| Crystal | System | Functional | Remark | RA of the spin-up channel alone [fΩ m²] | Specific resistance of the spin-down channel [fΩ m²] |
|---|---|---|---|---|---|
| Mn-on-Ni substitutional defect at a CsCl-type NiAl Σ5 (310)[001] symmetric tilt CSL boundary | 1.29 solute atoms/nm² | r²SCAN + Landauer transport | this method missed its lab check on pure metals' clean boundaries; what a magnetic solute adds depends strongly on the functional; may not be converged | 1.21 | 1.88 |
| Co substituting for Ru at the Σ3 (112)[1-10] symmetric tilt grain boundary in CsCl-type RuAl | 2.29 solute atoms per nm² | r²SCAN + Landauer transport | this method missed its lab check on pure metals' clean boundaries; what a magnetic solute adds depends strongly on the functional; the functionals differ on the solute's moment; may not be converged | 2.00 | 1.69 |
| Mn at the (10-13)[1-210] symmetric tilt grain boundary in hcp Ru | substituting for Ru, 1.5 solute atoms per nm² | LDA + Landauer transport | the same calculation in r2SCAN missed its lab check on pure metals' clean boundaries; the functionals differ widely on the added resistance; what a magnetic solute adds depends strongly on the functional; may not be converged | 0.652 | 0.687 |
| Co at the Σ9 (221)[1-10] symmetric tilt grain boundary in fcc Cu | substituting for Cu, 1.3 solute atoms per nm² | PBEsol + Landauer transport | the same calculation in r2SCAN missed its lab check on pure metals' clean boundaries; the solute hardly binds there; the solute's site lies off the boundary plane; what a magnetic solute adds depends strongly on the functional; may not be converged | 0.515 | 0.984 |